DFT results

According to optB88-vdW//rev-vdW-DF2, the CH2C(CH)CH2 adsorbate on Ru(0001) (remark: the same calculation in rev-vdW-DF2 missed its lab check) has a formation energy ΔE_f with respect to gaseous CH4 and H2 of 3.04 eV. According to HSE06 hybrid DFT, one F atom replacing one O atom in a-InGaZnO4 at a reduced density of 5.53 g/cm³ (nearest neighbors of the original O atom: Ga (1.90 Å), Zn (2.02 Å), In (2.11 Å), Zn (2.12 Å), E_F = E_C, vs. ½F2 and ½O2) (remark: a learned potential made the glass; not checked against measurements; one site in one model) has an energy required to form the defect in charge state +1 of -0.79 eV.